Simulation summary

crystal & space group & system & functional & remark & result \\
\hline
Sc$_{6}$RuTeSe & P$\bar{6}$, no. 174 & - & MS-B86bl & - & volume 21.5 Å³/atom \\
Ni$_{4}$CuSe$_{8}$ & F$\bar{4}$3m, no. 216 & - & HSE12 & - & calculated band gap 0.00 eV \\
Sc3Au2Ga4 & C2/m & (001) surface, 7.3 Å film & r2SCAN+SOC & doubtful: it includes the strain energy of another functional's geometry & surface energy 1.16 J/m2 \\
Ti2RhPtAg2Al2 & P-4m2 & - & PBEsol & - & calculated band gap 0.00 eV \\
BeHgS2 & R3m & (11-20) surface, 9.3 Å film & r²SCAN & - & ionization potential 5.92 eV \\
LaNiGe (11$\bar{2}$0) & P6$_{3}$/mmc, no. 194 & 4.1 Å thin film & HSE06 & - & density of states within about 0.2 eV of the Fermi level 1.188 states/eV per atom \\
NiAu (1 0 1) & P4/nmm, no. 129 & 10.4 Å thin film & PBEsol & - & work function 5.02 eV \\
Zr$_{4}$PtSi & P4/mcc, no. 124 & Ta on the Zr site (Ta$_\text{Zr}$), 6.25% Ta substitution & HSE06 & - & density of states within about 0.4 eV of the Fermi level 0.701 states/eV per atom \\
InAl$_{3}$P$_{2}$As$_{2}$ & R3m, no. 160 & - & PBEsol & - & volume 22.8 Å³/atom \\
Cu$_{10}$Zn$_{8}$InSn & I4/mmm, no. 139 & - & PBEsol & - & formation energy -0.04 eV/atom \\
Ni$_{3}$GeTe$_{2}$ & P6$_{3}$/mmc, no. 194 & - & r2SCAN+rVV10 & - & density of states within about 0.4 eV of the Fermi level 0.540 states/eV per atom \\
TaPd2Zn & P4/mmm & (110) surface, 8.0 Å film & HSE06 & - & density of states within about 0.2 eV of the Fermi level 0.451 states/eV per atom \\
Ag$_{4}$CdGe$_{2}$S$_{7}$ & Cc, no. 9 & - & PET-OMAD-S (machine-learned potential) & - & formation energy -0.30 eV/atom \\
ZrPdAg (1 1 0) & I4mm, no. 107 & 7.4 Å thin film & PBEsol & - & surface energy 1.55 J/m2 \\
Mg2La3In4 & C2/m & neutral La vacancy (site 2 of 2), 36-atom cell & optPBE-vdW & - & density of states within about 0.4 eV of the Fermi level 0.717 states/eV per atom \\
LaScPd$_{6}$ & P4/mmm, no. 123 & neutral Sc vacancy (V$_\text{Sc}$), 32-atom supercell & r2SCAN+SOC & - & density of states within about 0.4 eV of the Fermi level 0.617 states/eV per atom \\
Hf$_{12}$TeS$_{3}$ & P1, no. 1 & - & optPBE-vdW & - & volume 20.1 Å³/atom \\
Sn$_{2}$TiTe$_{6}$ & P$\bar{3}$1m, no. 162 & - & HSE06 & doubtful: it includes the strain energy of another functional's geometry & formation energy -0.27 eV/atom \\
WMo2VTe8 & P-6m2 & Sb substituting for W, 1 in 4 & r2SCAN+rVV10 & doubtful: the moment doesn't fit the electron count, so bands are partly filled on this k-mesh & calculated gap between filled and empty levels 0.000 eV \\
Sc$_{2}$SbTe (1 1 0) & P4/mmm, no. 123 & 8.7 Å thin film & HSE06 & - & calculated band gap 0.00 eV \\
YCuSe$_{2}$ & P3m1, no. 156 & - & PET-OMat-S (machine-learned potential) & - & formation energy -1.23 eV/atom \\
Mg$_{3}$Pt$_{3}$Al$_{2}$ & P6$_{3}$/mcm, no. 193 & neutral native Pt interstitial (Pt$_\text{i}$), 32-atom supercell & LDA & - & density of states within about 0.4 eV of the Fermi level 0.349 states/eV per atom \\
KH$_{2}$N & P2$_{1}$2$_{1}$2, no. 18 & neutral H vacancy (V$_\text{H}$), 32-atom supercell & HLE17 & - & net spin moment of the cell 1 μB; largest spin moment on one atom 0.677 μB \\
Cs$_{2}$Al$_{2}$P$_{2}$S (0 1 0) & C2/m, no. 12 & 5.9 Å thin film & TASK & - & electron affinity 1.20 eV \\
Cu$_{2}$ZrSe$_{3}$ & P2$_{1}$/m, no. 11 & - & PET-OMat-S+D3(BJ) (machine-learned potential) & - & shear modulus (Hill average) 22.78 GPa; Young's modulus (Hill average) 57.85 GPa; highest zone-centre vibration of the computed cell 282.1 cm⁻¹; Poisson's ratio (Hill average) 0.270 \\
HfTiTaPd & P4mm & (110) surface, 4.6 Å film & HISS & - & density of states within about 0.2 eV of the Fermi level 0.476 states/eV per atom \\
NiPS (0 1 0) & P2$_{1}$/c, no. 14 & 8.2 Å thin film & r²SCAN & - & surface energy 0.53 J/m2 \\
UFeSi & Pnma & (010) surface, 7.7 Å film & LDA & - & density of states within about 0.2 eV of the Fermi level 1.651 states/eV per atom \\
In$_{2}$AlGa$_{3}$Te$_{5}$Se & Cm, no. 8 & - & r2SCAN+D3(BJ) & - & electron effective mass 0.22 m_e \\
MgInAl (1 0 0) & P4/nmm, no. 129 & 7.7 Å thin film & LDA & - & work function 3.95 eV \\
Zr$_{7}$C$_{2}$N$_{5}$ & C2/m, no. 12 & neutral H interstitial (H$_\text{i}$), 42-atom cell, chemical potentials of the pure elements & r²SCAN & - & formation energy 1.20 eV \\
Hf$_{3}$ZrCo$_{4}$ & R$\bar{3}$m, no. 166 & neutral Co-on-Zr antisite (Co$_\text{Zr}$), 32-atom cell, chemical potentials of the pure elements & PET-OMat-S (machine-learned potential) & - & formation energy 1.13 eV \\